{"formula": "LaCdAsI2", "sg": "R3m, no. 160", "xc": "r2SCAN+rVV10", "avg. intralayer electron eff. mass [m_e]": 1.11}
{"formula": "ZnGaSe2 (zinc gallium selenide)", "sg": "P3m1, no. 156", "xc": "r2SCAN+D4", "avg. intralayer electron eff. mass [m_e]": 0.15}
{"formula": "Ge2HI", "sg": "P3m1", "xc": "r2SCAN+rVV10", "avg. intralayer electron eff. mass [m_e]": 0.04}
{"formula": "Zn2SeCl2", "sg": "I-4m2, no. 119", "xc": "r2SCAN+rVV10", "avg. intralayer electron eff. mass [m_e]": 0.28}
{"formula": "Cu2ZrBr6 (copper zirconium bromide)", "sg": "R-3, no. 148", "xc": "r2SCAN+rVV10", "avg. intralayer electron eff. mass [m_e]": 1.34}
{"formula": "NbSe2Br2", "sg": "C2/m, no. 12", "xc": "r2SCAN+D4", "avg. intralayer electron eff. mass [m_e]": 1.05}
{"formula": "1T-ZrS2", "sg": "P-3m1", "xc": "r2SCAN+rVV10", "avg. intralayer electron eff. mass [m_e]": 0.55}
{"formula": "GaGeTe", "sg": "R-3m", "xc": "r2SCAN+rVV10", "avg. intralayer electron eff. mass [m_e]": 0.22}
{"formula": "YInS3 (yttrium indium sulfide)", "sg": "R3m, no. 160", "xc": "r2SCAN+rVV10", "avg. intralayer electron eff. mass [m_e]": 0.23}